Computed values

Formula  Space group  Method  Net moment [μB/atom]
HfNbO4  Cmmm  r2SCAN+rVV10  0.00
TiPdPb  P-4m2  r²SCAN  0.00